First-principles data

crystal & space group & theory & result \\
\hline
Sc$_{5}$Rh$_{6}$In & No. 71 & DFT-r2SCAN & indium 5p occupation number per atom 2.3; centroid of the occupied In 5p PDOS (E$_{F}$ = 0) -3.49 eV \\
Rh$_{3}$Zn$_{3}$Sb & No. 166 & DFT-r2SCAN & antimony 5p occupation number per atom 3.5; centroid of the occupied Sb 5p PDOS (E$_{F}$ = 0) -4.91 eV \\
Zr$_{3}$Ga$_{3}$Al & No. 12 & DFT-r2SCAN & zirconium 4d occupation number per atom 3.1; centroid of the occupied Zr 4d PDOS (E$_{F}$ = 0) -1.65 eV; gallium 4s occupation number per atom 1.0; centroid of the occupied Ga 4s PDOS (E$_{F}$ = 0) -6.84 eV; gallium 4p occupation number per atom 2.4; centroid of the occupied Ga 4p PDOS (E$_{F}$ = 0) -2.71 eV \\
Mg$_{6}$In$_{5}$Bi & No. 71 & DFT-r2SCAN & indium 5s occupation number per atom 1.5; centroid of the occupied In 5s PDOS (E$_{F}$ = 0) -5.36 eV; indium 5p occupation number per atom 2.7; centroid of the occupied In 5p PDOS (E$_{F}$ = 0) -2.98 eV; bismuth 6s occupation number per atom 1.9; centroid of the occupied Bi 6s PDOS (E$_{F}$ = 0) -11.18 eV \\
NpNi$_{2}$Ge$_{2}$ & No. 139 & DFT-r2SCAN & neptunium 6d occupation number per atom 2.6; centroid of the occupied Np 6d PDOS (E$_{F}$ = 0) -3.14 eV; neptunium 5f occupation number per atom 4.1; centroid of the occupied Np 5f PDOS (E$_{F}$ = 0) -0.85 eV; nickel 3d occupation number per atom 8.9; centroid of the occupied Ni 3d PDOS (E$_{F}$ = 0) -2.06 eV \\
AuS$_{3}$O$_{9}$F$_{3}$ & No. 14 & r2SCAN+rVV10 & gold 5d occupation number per atom 8.9; band center ε_5d − E$_{VBM}$ of occupied Au states -3.15 eV; sulfur 3p occupation number per atom 1.3; band center ε_3p − E$_{VBM}$ of occupied S states -6.22 eV; oxygen 2p occupation number per atom 4.8; band center ε_2p − E$_{VBM}$ of occupied O states -2.91 eV \\
RbLiHg$_{2}$Br$_{6}$ & No. 1 & r2SCAN+rVV10 & rubidium 4p occupation number per atom 6.0; band center ε_4p − E$_{VBM}$ of occupied Rb states -9.21 eV; mercury 5d occupation number per atom 10; band center ε_5d − E$_{VBM}$ of occupied Hg states -5.56 eV; bromine 4p occupation number per atom 5.6; band center ε_4p − E$_{VBM}$ of occupied Br states -1.29 eV \\
Pd2Se3 & R-3c & DFT-r2SCAN & palladium 4d occupation number per atom 8.8; centroid of the occupied Pd 4d PDOS (E$_{F}$ = 0) -3.61 eV; selenium 4p occupation number per atom 4.3; centroid of the occupied Se 4p PDOS (E$_{F}$ = 0) -3.57 eV \\
Li$_{4}$V$_{2}$(HPO$_{4}$)$_{3}$(PO$_{4}$) & No. 1 & r2SCAN+U & vanadium 3d occupation number per atom 3.2; centroid of the occupied V 3d PDOS (E$_{F}$ = 0) -2.10 eV; hydrogen 1s occupation number per atom 0.3; centroid of the occupied H 1s PDOS (E$_{F}$ = 0) -10.36 eV; phosphorus 3p occupation number per atom 1.1; centroid of the occupied P 3p PDOS (E$_{F}$ = 0) -7.95 eV \\
CsPdCl$_{3}$ & No. 72 & r2SCAN+rVV10 & cesium 5p occupation number per atom 6.0; band center ε_5p − E$_{VBM}$ of occupied Cs states -6.96 eV; palladium 4d occupation number per atom 8.8; band center ε_4d − E$_{VBM}$ of occupied Pd states -1.56 eV; chlorine 3p occupation number per atom 5.5; band center ε_3p − E$_{VBM}$ of occupied Cl states -2.56 eV \\
Ca$_{2}$Pd$_{4}$Si$_{3}$ & No. 64 & DFT-r2SCAN & palladium 4d occupation number per atom 9.4; centroid of the occupied Pd 4d PDOS (E$_{F}$ = 0) -3.87 eV; silicon 3p occupation number per atom 3.1; centroid of the occupied Si 3p PDOS (E$_{F}$ = 0) -3.58 eV \\
Pt$_{3}$CrO$_{8}$ & No. 186 & DFT-r2SCAN & platinum 5d occupation number per atom 7.6; centroid of the occupied Pt 5d PDOS (E$_{F}$ = 0) -4.28 eV; chromium 3d occupation number per atom 4.0; centroid of the occupied Cr 3d PDOS (E$_{F}$ = 0) -2.88 eV; oxygen 2p occupation number per atom 4.8; centroid of the occupied O 2p PDOS (E$_{F}$ = 0) -4.41 eV \\
C$_{16}$H$_{19}$NO$_{4}$ & No. 4 & r2SCAN+rVV10 & nitrogen 2p occupation number per atom 3.2; band center ε_2p − E$_{VBM}$ of occupied N states -4.01 eV \\
InTa$_{7}$O$_{19}$ & No. 188 & DFT-r2SCAN & oxygen 2p occupation number per atom 4.9; band center ε_2p − E$_{VBM}$ of occupied O states -2.46 eV \\
Ag6SiO4(SeO4) & I41/amd & DFT-r2SCAN & oxygen 2p occupation number per atom 5.0; centroid of the occupied O 2p PDOS (E$_{F}$ = 0) -4.40 eV \\
Y4MgAg5 & P4/mmm & DFT-r2SCAN & yttrium 4d occupation number per atom 2.2; centroid of the occupied Y 4d PDOS (E$_{F}$ = 0) -1.93 eV; silver 4d occupation number per atom 9.8; centroid of the occupied Ag 4d PDOS (E$_{F}$ = 0) -5.24 eV \\
K$_{2}$PbHgBr$_{6}$ & No. 146 & r2SCAN+rVV10 & potassium 3p occupation number per atom 6.0; band center ε_3p − E$_{VBM}$ of occupied K states -12.56 eV; lead 6s occupation number per atom 2.0; band center ε_6s − E$_{VBM}$ of occupied Pb states -6.65 eV; lead 6p occupation number per atom 1.4; mercury 5d occupation number per atom 10 \\
ScAu$_{2}$In & No. 123 & DFT-r2SCAN & scandium 3d occupation number per atom 1.9; centroid of the occupied Sc 3d PDOS (E$_{F}$ = 0) -2.84 eV; gold 5d occupation number per atom 9.6; centroid of the occupied Au 5d PDOS (E$_{F}$ = 0) -5.17 eV; indium 5s occupation number per atom 1.4; centroid of the occupied In 5s PDOS (E$_{F}$ = 0) -5.50 eV \\
AlTiN$_{2}$ & No. 123 & DFT-r2SCAN & aluminum 3p occupation number per atom 0.8; centroid of the occupied Al 3p PDOS (E$_{F}$ = 0) -7.34 eV; titanium 3d occupation number per atom 2.5; centroid of the occupied Ti 3d PDOS (E$_{F}$ = 0) -4.33 eV; nitrogen 2p occupation number per atom 4.4; centroid of the occupied N 2p PDOS (E$_{F}$ = 0) -5.91 eV \\
Co2FePdSe6 & R3 & DFT-r2SCAN & selenium 4p occupation number per atom 4.4; centroid of the occupied Se 4p PDOS (E$_{F}$ = 0) -3.80 eV \\
Tl3La3US8 & R-3m & r2SCAN+rVV10 & thallium 6s occupation number per atom 1.9; band center ε_6s − E$_{VBM}$ of occupied Tl states -4.66 eV; thallium 6p occupation number per atom 0.9; lanthanum 5d occupation number per atom 1.7; lanthanum 4f occupation number per atom 0.2; band center ε_4f − E$_{VBM}$ of occupied La states -2.08 eV \\
Pu$_{2}$(CN$_{2}$)$_{3}$ & No. 12 & DFT-r2SCAN & nitrogen 2p occupation number per atom 3.8; band center ε_2p − E$_{VBM}$ of occupied N states -5.20 eV \\
CoSbS & No. 61 & DFT-r2SCAN & cobalt 3d occupation number per atom 7.9; band center ε_3d − E$_{VBM}$ of occupied Co states -1.61 eV; antimony 5s occupation number per atom 1.7; band center ε_5s − E$_{VBM}$ of occupied Sb states -9.20 eV; antimony 5p occupation number per atom 3.1; band center ε_5p − E$_{VBM}$ of occupied Sb states -3.48 eV \\
RbUOCl4 & C2/m & r2SCAN+rVV10 & oxygen 2p occupation number per atom 4.4; band center ε_2p − E$_{VBM}$ of occupied O states -3.66 eV; chlorine 3p occupation number per atom 5.3; band center ε_3p − E$_{VBM}$ of occupied Cl states -2.27 eV \\